Simulation summary

| formula | method | remark | unrelaxed W_sep [J/m2] | monolayer–substrate separation [Å] | work function Φ of the contact [eV] | vacuum-level shift ΔE_vac upon sheet adsorption [eV] |
|---|---|---|---|---|---|---|
| IrO2 (110)/single-layer Bi2Te3 junction | r2SCAN+rVV10 | the sheet didn't stay whole | 1.38 | 1.74 | 6.01 | -1.14 |